monoclinic NiAu₂GaO₆ in C2/c | r2SCAN+U | antiferromagnetic transition temperature 26 K | mean-field critical temperature 43 K | Weiss constant θ -16 K | magnon bandwidth 29 meV | maximum magnon propagation speed 9.3 km s⁻¹ | magnon velocity (minimum) 4.7 km s⁻¹